Computed values

At the HSE06 hybrid DFT level, Sr3BN3 in P4/mmm, tetragonal shows a calculated electronic band gap of 1.36 eV.

According to r²SCAN0, AlIn3As2Sb2 in Pmm2, orthorhombic (+2% uniaxial deformation along [010]) has a calculated electronic band gap of 1.34 eV.

According to HSEsol, the barium lead iodide BaPbI in R-3m, rhombohedral (uniaxial strain ∥ [11-20]: +3%, transverse dimensions constant) has a calculated electronic band gap of 0.00 eV.

At the HSE06 hybrid DFT level, the magnesium cadmium oxide MgCdO2 in R-3m, rhombohedral (+0.8% (0001) biaxial strain) shows a calculated electronic band gap of 2.82 eV.

According to HSE06 hybrid DFT, the magnesium lead tin selenide MgPb3Sn2Se6 in P3m1, trigonal (applied [11-20]–[1-100] shear of +3.6%) (remark: doubtful: the cell's symmetry or starting geometry may have kept it from a lower structure) has a calculated electronic band gap of 0.21 eV.

At the vdW-DF-cx level, Ba2CoAl in R3m (on the lattice of Ba2CoGa) shows a calculated electronic band gap of 0.00 eV.

At the HSE06 hybrid DFT level, the magnesium vanadium arsenide Mg2VAs3 in Cmc2_1, orthorhombic shows a calculated electronic band gap of 0.65 eV.

When GeO2 (P42/mnm) is measured, the optical gap is 5.35 eV (rutile, direct-allowed transition). At the PBE0 level, rutile germanium dioxide shows a calculated electronic band gap of 4.41 eV.